Simulation summary

L21 Co2VAl by a learned potential, in random cells that it relaxed and DFT didn't → ordering energy by a learned potential 59 meV per atom